First-principles data

La2RhN3 (Immm)
functional: linear response in PBEsol
electron-phonon coupling strength: 0.28